Bi on As's site at the Ga core of the Lomer edge dislocation in GaAs [F-43m] (Burgers vector 1/2⟨110⟩, line along ⟨110⟩, glide plane (001), core structure: 5/7 ring, one defect per 16.0 Å of line) was studied in HSE06 on r2SCAN geometries (remark: the same calculation in r2SCAN missed its lab check in Si; the crystal between the cell's cores is strongly sheared), where its segregation energy to the dislocation for charge state 0, sign chosen so that positive means attraction equals 1.07 eV.

He interstitial at the Si core of the vacancy-type Frank partial in SiC [P6_3mc, No. 186] (4H, 1/4[0001] Burgers vector, ⟨11-20⟩ line, (0001) fault, lowest core configuration found, one defect per 12.3 Å of dislocation line) was studied in DFT-r2SCAN (remark: this method missed its lab check in Si; the clean core has a lower form, which was corrected for), where its segregation energy to the dislocation for charge state 0, sign chosen so that positive means attraction equals 1.42 eV.

Within DFT-r2SCAN, lithium interstitial at the 90° Shockley partial in Si [Fd-3m, No. 227] (Burgers vector 1/6⟨112⟩, line along ⟨110⟩, glide plane (111), core structure: glide set, with the double-period reconstruction, one defect per 15.4 Å of line) (remark: this method missed its lab check) is found to have a defect–dislocation interaction energy, attraction counted as positive, Fermi energy 0.07 eV above the valence band edge of 0.33 eV and a defect–dislocation interaction energy, attraction counted as positive, Fermi energy 0.59 eV above the valence band edge of 0.33 eV.